Simulation summary

rVV10 predicts that a nanosheet of Zr3TaS8 (R-3m) (layer count 1) has a heat of formation of -1.45 eV/atom.